{"formula": "trigonal GeBi₄Te₇", "sg": "P3̄m1, no. 164", "case": "-1% biaxial strain in the (0001) plane", "xc": "rev-vdW-DF2", "cell volume per atom [Å³/atom]": 33.0}
{"formula": "monoclinic Bi₄P₃Cl₃", "sg": "Cm, no. 8", "xc": "DFT (PBE)", "lattice parameter a [Å]": 17.46, "lattice parameter b [Å]": 3.903, "unit-cell parameter c [Å]": 9.348, "theoretical density [g/cm^3]": 5.915, "nearest-neighbor distance averaged over all atoms [Å]": 2.588, "interaxial angle β in the conventional cell [°]": 114.1}
{"formula": "trigonal HfSiC₂", "sg": "P3m1, no. 156", "case": "on the lattice of TiSiC2", "xc": "HSEsol", "computed minimum direct band gap [eV]": 1.327}
{"formula": "hexagonal WMoS₄", "sg": "P6̄m2, no. 187", "case": "-2% biaxial strain in the (0001) plane", "xc": "PBE+D3(BJ)", "(0001) out-of-plane strain [%]": 0.671}
{"formula": "monoclinic Ge₂SbPO", "sg": "Cm, no. 8", "case": "-2.25% biaxial strain in the (100) plane", "xc": "DFT (LDA)", "elastic strain energy [meV per atom]": 9.179, "average in-plane normal stress (+ tensile, − compressive) [GPa]": -3.270}
{"formula": "tetragonal Hf₃TiCN₃", "sg": "P4mm, no. 99", "case": "+2% biaxial strain in the (110) plane", "xc": "WC", "electronic density of states near the Fermi level (within about 0.2 eV) [states/eV per atom]": 0.317}
{"formula": "hexagonal silica", "sg": "P6₂22, no. 180", "case": "at 4 GPa", "xc": "DFT (r2SCAN)", "enthalpy difference with respect to the P63/mmc structure [meV per atom]": -90.42}
{"formula": "rhombohedral Na₂Mn₃VO₈", "sg": "R3̄m, no. 166", "xc": "WC", "remark": "doubtful: it includes the strain energy of another functional's geometry", "heat of formation [eV/atom]": -1.97}